Formula; Symmetry; Case; Functional; Remark; Result
Y2In3N5; #71; -; r2SCAN meta-GGA; -; volume 13.5 Å³ per atom
TiAl; P-6m2; at 8 GPa; SevenNet-0 (machine-learned potential); -; volume 15.7 Å³ per atom
Cu2AuSn; #225; -; GGA-PBE; -; "density of states within about 0.2 eV of the Fermi level 0.274 states/eV per atom; mean Fermi velocity 10.62 10⁵ m/s"
BaCaVO4; #107; -; GGA-PBE; doubtful: the k-mesh, or the interpolation on it, may be too coarse; density of states within about 0.2 eV of the Fermi level 0.363 states/eV per atom